InB3N4 (space group Amm2) | rVV10 | formation energy from the elements -0.1 eV per atom